r²SCAN gives an O atom (bonded to 2 In and 2 Zn; 3.24 Å from the defect) at interstitial H (charge +1; as a hydroxyl; nearest metals Zn at 2.3 Å, In at 2.5 Å, Zn at 2.8 Å, In at 2.9 Å and Zn at 3.1 Å) in amorphous InGaZnO4 generated with a cooling rate of 270 K/ps (remark: not checked against measurements; a learned potential made the glass; without the cell's charged background, about 0.2 eV higher per unit of positive charge; with the core hole its sign may differ) an initial-state O 1s binding energy relative to the average for oxygen in the defect-free film of 0.26 eV and a change in the atom's initial-state O 1s binding energy on introducing the defect of 0.02 eV.